Simulation summary

NaBi3O4Br2 in Amm2, (110) surface, 7.8 Å film by HSE06 => electron affinity 2.69 eV